DFT results

TlZn(SO4)Cl (P21/c) / DFT (r2SCAN) / rate of change of the band gap with pressure -54.9 meV/GPa / calculated band-gap deformation potential dE_g/d ln V 1.06 eV / calculated logarithmic volume derivative of the minimum direct bandgap 1.06 eV / bulk modulus of elasticity 19.3 GPa
Ni5Al3Si2 (Cmcm, no. 63) / DFT (r2SCAN) / C_abs/V of a small sphere in water (400–700 nm) 19 μm²/μm³ / C_abs/V of a small sphere in water (700–1350 nm) 6.5 μm²/μm³
Sc2Rh3Si5 (C2/c, no. 15) / DFT (r2SCAN) / nearest-neighbour bond length d(Rh–Si) 2.29 Å / nearest-neighbour bond length d(Sc–Si) 2.90 Å
K2NiF4-type Rb2MgF4 (I4/mmm) / DFT (r2SCAN) / valence-band separation Ev1 − Ev2 0.00 eV
Ba2Mg16Al (R3m, no. 160) / DFT (r2SCAN) / Ba 5p orbital occupancy per atom 6.0 / occupied Ba 5p band center relative to the Fermi level -13.72 eV / Al 3p orbital occupancy per atom 3.6 / occupied Al 3p band center relative to the Fermi level -1.99 eV
Ta3SeI4Br3 (P3m1, no. 156) / r²SCAN+rVV10 / valence-band separation Ev1 − Ev2 0.00 eV
MgMnSnF6 (P312, no. 149) / r²SCAN+U / Curie–Weiss temperature -0.62 K
(NH3OH)3PO4 (R3c) / r²SCAN+rVV10 / electron effective mass 1.50 m_e
Tl3NpSb3S8 (R-3m, no. 166) / hybrid DFT (HSE06) / calculated band gap Eg 0.8 eV
Mg2HfSnN4 (P2/m) / r²SCAN shifted to the HSE06 gap / refractive index at 589 nm at 9° to the c axis 2.50 / n(589 nm) nearly ⊥ bc 2.66 / refractive index n along [010] at λ = 589 nm 2.70
La2Ru2Ga (C2/c, no. 15) / DFT (r2SCAN) / La 5d orbital occupancy per atom 2.2 / occupied La 5d band center relative to the Fermi level -2.14 eV / La 4f orbital occupancy per atom 0.2 / occupied La 4f band center relative to the Fermi level -1.51 eV / Ru 4d orbital occupancy per atom 7.4 / occupied Ru 4d band center relative to the Fermi level -1.89 eV
CsTl5O8 (C2/m, no. 12) / r²SCAN with spin–orbit coupling / energy separation of the spin-split valence bands 0.00 meV / linear-in-k valence-band spin-splitting parameter 0.00 eV Å / conduction-electron spin splitting 0.00 meV / conduction-band spin-splitting coefficient α 0.00 eV Å